## Im-3m V(111) on P42/nmc ZrO2(101)
r²SCAN+rVV10 results
shortest interatomic distance across the interface: 1.93 Å
dipole potential step across the interface: 0.452 eV